Calculated properties

I-42d ZnSnP2(101) on I-42d CdSiAs2(101), fit 2 by r²SCAN+rVV10 with dielectric-dependent hybrid r²SCAN band edges (remark: not checked against measurements) → hole barrier from the film into the substrate -0.15 eV, electron barrier from the substrate into the film 0.09 eV
LuNbO4(110) (C2/c)/HgCdTe2(100) (P-4m2) [zincblende (110)] interface by r²SCAN+rVV10 with HSE06 band edges → hole barrier from the film into the substrate -2.35 eV, electron barrier from the substrate into the film 2.42 eV